Calculated properties

DFT-r2SCAN gives an O atom (bonded to 3 In and 1 Ga; 2.69 Å from the defect) at an O vacancy (charge +2; the missing O was bonded to 2 In and 2 Ga; nearest metals Ga at 2.3 Å, Ga at 2.3 Å, In at 2.4 Å, In at 2.4 Å and In at 3.6 Å) in amorphous InGaO_x (In/Ga = 2/1) (remark: not checked against measurements; a learned potential made the glass; without the cell's charged background, about 0.2 eV higher per unit of positive charge; with the core hole its sign may differ) an O 1s BE shift (initial state only) vs. mean O BE of the defect-free film of 0.65 eV and an O 1s binding energy shift in the initial-state approximation, relative to the same atom without the defect of 0.34 eV.

DFT-r2SCAN predicts that an O atom (bonded to 1 In and 2 Ga; 3.18 Å from the defect) at an O vacancy holding one H (charge -1; as H on metal; the missing O was bonded to 1 In and 3 Ga; nearest metals In at 1.5 Å, Ga at 1.7 Å, Ga at 2.1 Å, Ga at 2.7 Å and Ga at 3.0 Å) in amorphous InGaO_x (In/Ga = 1/1) (remark: not checked against measurements; a learned potential made the glass; metals trap two of the electrons, and in HSE06 such forms are almost never as stable as charge +1; includes a lasting rearrangement of the glass; without the cell's charged background, about 0.2 eV higher per unit of positive charge; with the core hole its sign may differ) has an O 1s BE shift (initial state only) vs. mean O BE of the defect-free film of -0.13 eV and an O 1s binding energy shift in the initial-state approximation, relative to the same atom without the defect of -0.34 eV.

DFT-r2SCAN predicts that an O atom (bonded to 3 Ga; 3.63 Å from the defect) at interstitial H (charge +1; as a hydroxyl; nearest metals Ga at 2.4 Å, Zn at 2.6 Å, Zn at 2.6 Å, Ga at 2.6 Å and Zn at 2.7 Å) in amorphous GaZnO_x (Ga/Zn = 1/1) (remark: not checked against measurements; a learned potential made the glass; without the cell's charged background, about 0.2 eV higher per unit of positive charge; with the core hole its sign may differ) has an O 1s BE shift (initial state only) vs. mean O BE of the defect-free film of 0.50 eV and an O 1s binding energy shift in the initial-state approximation, relative to the same atom without the defect of 0.18 eV.

DFT-r2SCAN predicts that an O atom (bonded to 3 Ga; 2.25 Å from the defect) at an O vacancy (charge 0; the missing O was bonded to 3 Ga; nearest metals Ga at 1.6 Å, Ga at 1.7 Å, Ga at 2.3 Å, Ga at 3.2 Å and Ga at 3.3 Å) in amorphous GaZnO_x (Ga/Zn = 5/1) (remark: not checked against measurements; a learned potential made the glass; includes a lasting rearrangement of the glass; with the core hole its sign may differ) has an O 1s BE shift (initial state only) vs. mean O BE of the defect-free film of 0.22 eV and an O 1s binding energy shift in the initial-state approximation, relative to the same atom without the defect of 0.10 eV.